| crystal | space group | case | method | remark | result |
|---|---|---|---|---|---|
| amorphous Ta<sub>2</sub>O<sub>5</sub> with 4.7 OH per 100 Å² of surface | - | HfCl4 adsorbed on a full inhibitor layer of trimethoxy(propyl)silane (bound by Si(nPr)(OMe)3 + H* → SiC5H13O2* + CH4O; 1.6 per nm²), less one molecule per cell,, 1.27 nm² surface unit cell, gas-phase pressure of 10 Pa | transition-state theory on optB88-vdW//r2SCAN+rVV10 | not checked against measurements; one patch of a glass that a learned potential made; the slab has a lower form; with estimated vibrations | log10 of the equilibrium fractional coverage by the intact molecule, ignoring reactions (250 °C) 0.0 |
| the gas-phase dissociative ionization e⁻ + CoCl(CO)2 → CoCl(CO) + CO⁺ + 2 e⁻ | - | - | CCSD(T)//ωB97X-D3(BJ) | not checked against measurements | thermochemical threshold energy at 0 K 14.96 eV |
| amorphous Ga2O3 | - | O atom (neighbours Ga at 1.82 Å (which has 4 O), Ga at 1.87 Å (5 O), Ga at 1.94 Å (5 O); 3.14 Å from the defect) at an O vacancy (charge +2; the missing O was bonded to 3 Ga; nearest metals Ga at 1.8 Å, Ga at 2.2 Å, Ga at 2.4 Å, Ga at 2.4 Å and Ga at 3.2 Å) | LAK ΔSCF on r2SCAN geometries | not checked against measurements; a learned potential made the glass; includes a lasting rearrangement of the glass; without the cell's charged background, about 0.2 eV higher per unit of positive charge | core-level O 1s binding-energy shift (relative to its element's mean in the defect-free film) 0.33 eV |
| bare TiN(100) | - | ordered monolayer of the thiol C6H6S (R-SH → RS* + ½ H2, R = phenyl), 3.2 molecules per nm², 2 per cell | r2SCAN+rVV10 on rev-vdW-DF2 geometries | not checked against measurements | reaction energy per molecule (from the uncoated surface and the gas, negative if favourable) -1.88 eV; work function of the uncoated surface 2.79 eV |
| gas-phase dissociative electron attachment e⁻ + Sn(tBu) → Sn + tBu⁻ | - | - | B2GP-PLYP-D3(BJ)//ωB97X-D3(BJ) | not checked against measurements; an atom's spin-orbit lowering may be too small | thermochemical threshold energy at 0 K 1.97 eV |
| a-HfO<sub>2</sub> functionalized with OH at 6.7 groups/nm² | - | surface O atom (bonded to H and Hf, and to Ga of the adsorbate; donating an H bond to O; 1.3 Å below the adsorbate-free surface's top heavy atom) beside intact adsorbed GaMe3, at a coverage of 0.84/nm² | r2SCAN on r2SCAN+rVV10 geometries | one small patch, and a learned potential made the glass | Bader charge of O (ground state) -1.35 e; Bader charge of O (with the core hole, counting its charge) -0.83 e |
| clean Co(0001) surface | - | reaction CoCp2 → C10H9Co* + H* (by C-H scission; CoCp2 = bis(cyclopentadienyl)cobalt) at a full inhibitor layer of (dimethylamino)trimethylsilane (bound by SiMe3(NMe2) → SiC5H14N* + ½ H2; 2.0 per nm²), less one molecule per cell,, 1.47 nm² surface unit cell, gas-phase pressure of 10 Pa | transition-state theory on r2SCAN+rVV10 | not checked against measurements; its electronic state is in doubt; with estimated vibrations | Arrhenius activation energy of the reaction from the adsorbed state (250 °C) 0.26 eV; log10 of the prefactor of the reaction from the adsorbed state in s⁻¹ (250 °C) 11.2; log10 of the rate constant of the reaction from the adsorbed state in s⁻¹ (250 °C) 8.7; log10 of the reverse rate constant in s⁻¹ (250 °C) 3.0; log10 of the reaction probability per collision (250 °C) 0.0 |
| the gas-phase reaction SnCl3(acac) → SnCl2(acac) + Cl | - | acac: acetylacetonato | ωB97M-V//PBE0-D3(BJ) | - | bond dissociation enthalpy at 298 K 345.1 kJ/mol; Gibbs energy of reaction at 298 K and 1 bar 303 kJ/mol; Gibbs energy of reaction at 500 K and 1 bar 274 kJ/mol; Gibbs energy of reaction at 700 K and 1 bar 245 kJ/mol |
| atomic Hf adsorbed on Hf/N-terminated HfN(100) | - | periodic surface cell of 1.03 square nanometres | rev-vdW-DF2 | lies above a mixture of thinner and denser layers in rev-vdW-DF2; the program warned about an electronic state | work function (1.9 per nm²) 3.10 eV; mean Bader charge per adsorbate (1.9 per nm²) 0.19 e; work function (3.9 per nm²) 3.33 eV; mean Bader charge per adsorbate (3.9 per nm²) 0.19 e; work function (5.8 per nm²) 3.56 eV; mean Bader charge per adsorbate (5.8 per nm²) 0.23 e |
| Hf<sub>2</sub>Ga<sub>3</sub> | Fdd2, orthorhombic | r²SCAN geometry, c < a < b setting | PBEsol | - | product ρλ of resistivity and mean free path (constant mean free path, along a) 22.4 ×10⁻¹⁶ Ω m²; product ρλ of resistivity and mean free path (constant mean free path, along b) 25.5 ×10⁻¹⁶ Ω m²; product ρλ of resistivity and mean free path (constant mean free path, along c) 13.1 ×10⁻¹⁶ Ω m²; product ρλ of resistivity and mean free path (constant mean free path, from the conductivity's mean over directions) 18.8 ×10⁻¹⁶ Ω m² |
| cyclo[CH(SiH3)CHCHCHCH] adsorbed on Si-terminated PtSi(011) (axes b < a < c) | - | - | rev-vdW-DF2 | - | zero-point energy change on adsorption 0.04 eV; net Bader charge on the adsorbate -1.04 e; work function change on adsorption (one adsorbate per 1.58 nm²) -0.35 eV; highest harmonic wavenumber of the adsorbate 3111 cm-1 |
| splitting of surface-bound CNH<sub>2</sub> into surface-bound CNH and one hydrogen adatom on the nickel/silicon-terminated (010) face of NiSi (b the shortest axis, c the longest) | - | - | harmonic transition-state theory on rev-vdW-DF2 | this method missed its lab check on barriers | log10 of the forward rate constant in s⁻¹ (200 °C) 3.6; log10 of the forward rate constant in s⁻¹ (300 °C) 5.3; log10 of the forward rate constant in s⁻¹ (400 °C) 6.5; log10 of the backward rate constant in s⁻¹ (300 °C, per site at unit coverages) 5.3 |
| elementary step cyclo[CH(O)CHCHCHCHCH]* + O* -> cyclo[CCHCHCH(O)CHCH]* + OH* on the Mo(110) surface | - | - | harmonic transition-state theory on optB88-vdW//rev-vdW-DF2 | the same calculation in rev-vdW-DF2 missed its lab check on barriers | log10 of the forward rate constant in s⁻¹ (200 °C, per site at unit coverages) -4.9; log10 of the forward rate constant in s⁻¹ (300 °C, per site at unit coverages) -1.8; log10 of the forward rate constant in s⁻¹ (400 °C, per site at unit coverages) 0.4; log10 of the backward rate constant in s⁻¹ (300 °C, per site at unit coverages) 8.5 |
| diamond cubic Si | Fd-3m, cubic | substitutional nitrogen, charge state +1 | PBEsol (partly with r2SCAN force constants) + T-matrix | not checked against measurements | resonant phonon-scattering frequency 6.4 THz |
| Cu(100) with its terrace covered by 3.9 F per nm² | - | etch step *CuF + *F → CuF2(g) (the Cu is an adatom, and takes F from the terrace), in-plane supercell area: 1.01 nm2 | rev-vdW-DF2//r2SCAN+rVV10 | not checked against measurements; the open-shell product is less sure | reaction energy (to the separated products) 2.73 eV; desorption energy of the gaseous product 2.98 eV |
| amorphous InGaZnO4 | - | In atom (with a share of the trapped electrons; neighbours O at 2.12, 2.23, 2.25, 2.29 and 2.40 Å; nearest metal Ga at 2.90 Å; 2.04 Å from the defect) at an O vacancy (charge 0; the missing O was bonded to 2 In, 1 Ga and 1 Zn; nearest metals Ga at 1.4 Å, In at 2.0 Å, Zn at 2.5 Å, In at 2.7 Å and Zn at 3.2 Å) | HSE06 on r2SCAN geometries | such values missed their lab check, which had only other elements; a learned potential made the glass | quadrupole coupling C_Q of ¹¹⁵In 149 MHz; field-gradient asymmetry η 0.87 |
| clean Ru(0001) surface | - | reaction Hf(NMe2)4 → Hf(NMe2)3* + NMe2* (Hf(NMe2)4 = tetrakis(dimethylamido)hafnium) at a full inhibitor layer of thiophene (bound by thiophene → C4H4S*; 2.5 per nm²), 1.57 nm² surface unit cell, gas-phase pressure of 10 Pa | transition-state theory on r2SCAN+rVV10 | not checked against measurements; from a constrained structure, not a true saddle; with estimated vibrations | log10 of the prefactor of the reaction from the adsorbed state in s⁻¹ (250 °C) 13.1; log10 of the rate constant of the reaction from the adsorbed state in s⁻¹ (250 °C) -13.0 |
| Cu substituted for one Ta atom 0.6 Å beneath the N-terminated (10-11) surface of ε-TaN | - | - | BEEF-vdW on rescaled rev-vdW-DF2 geometries | the same calculation in rev-vdW-DF2 missed its lab check on pure metals | substitution energy (Cu taken from solid Cu, Ta returned to solid Ta) 1.51 eV; segregation energy (from the like site 3.7 Å deep, negative if this site is favored) -2.67 eV |
| neutral Li atom interacting with a neutral Ba atom in vacuum | - | lowest-lying state found, rV(r)/(Z_1Z_2) in atomic units | scalar-relativistic r2SCAN | not checked against measurements | screening function (0.1 Å apart) 0.459; screening function (0.125 Å apart) 0.397; screening function (0.15 Å apart) 0.349; screening function (0.2 Å apart) 0.274; screening function (0.25 Å apart) 0.216; screening function (0.3 Å apart) 0.172 |
| an N vacancy near the interface of SiO2 on GaN(1-100) | - | 6.2 Å into the GaN from interface 2, at a site bonded to 4 Ga | HSE06 | one site in one model; shallow levels aren't counted | stable charge with the Fermi level at the VBM of GaN 3 e; stable charge with the Fermi level at the CBM of GaN -1 e |
| AlN(0001) with 0.75 ML OH and 0.25 ML H<sub>2</sub>O together capping every top Al atom | - | surface O atom (bonded to 2 H and Al; donating an H bond to Cl, donating an H bond to O; level with the adsorbate-free surface's top heavy atom) beside reacted HfCl4 (split into Cl3Hf (on O) and Cl (with no bond to the surface)), at a coverage of 1.00/nm² | r2SCAN+rVV10 | the slab has an unscreened polarization field; the surface is metastable, as it has a lower form; other products may be lower | shortest bond length O-H 0.98 Å; longest bond length O-H 1.10 Å; bond length O-Al 1.81 Å; hydrogen-bond length from H to its acceptor (donated to O) 1.37 Å; hydrogen-bond length from H to its acceptor (donated to Cl) 2.16 Å |
| zinc-blende BP | F-43m, cubic | interstitial arsenic | DD-RSH-CAM | - | distance from the As atom to its nearest neighbour, B (charge +1) 1.91 Å; distance from the As atom to its nearest neighbour, B (charge 0) 1.91 Å; distance from the As atom to its nearest neighbour, B (charge -1) 1.92 Å |
| Si dangling bond (backed by two Si and one O) with P in place of the Si near the interface of HfO2 on Si(001) | - | bottom interface Si(001)/HfO<sub>2</sub>, no. 2, 0.6 Å on the Si side | HSE06 | one site in one model; this method missed its lab check | isotropic P-31 hyperfine coupling of the atom with the most spin (charge state +1) 427.6 MHz |
| amorphous In-Ga-Zn oxide (In:Ga:Zn = 1:3:6) | - | Zn atom (neighbours O at 1.91, 1.94 and 2.08 Å; nearest metal Zn at 3.00 Å; 1.86 Å from the defect) at an O vacancy (charge +1; the missing O was bonded to 1 In, 1 Ga and 2 Zn; nearest metals Zn at 1.8 Å, Zn at 1.9 Å, Ga at 2.3 Å, In at 2.5 Å and Zn at 2.8 Å) | LAK on r2SCAN geometries | a learned potential made the glass; this form is never the stable one in HSE06 | net s spin on the atom (in its PAW sphere) 0.054 electrons; net p spin on the atom (in its PAW sphere) 0.051 electrons; net d spin on the atom (in its PAW sphere) 0.004 electrons |